DFT results

Formula  Symmetry  Theory  Remark  Largest spin moment on one atom [μB]
FeVF6  Fm-3m  LDA+U  not the ground state  4.357
CuCl3  C2/m  EV93  -  0.728